DFT results

[HSE] monoclinic hafnia (P2_1/c), V_O–W_Hf, charge +1, spin 1/2, on the O site with 4 Hf at a mean 2.20 Å, about C1 symmetry, nucleus: Hf with 6 O at 2.00 to 2.23 Å, 3.48 Å from the atom with the most spin (remark: hardly checked against measurements for such a metal; the isotropic part lacks core polarization): isotropic hyperfine coupling constant of ¹⁷⁷Hf = -11.9 MHz, ¹⁷⁷Hf anisotropic hyperfine parameter b (A∥ = a + 2b) = -1.02 MHz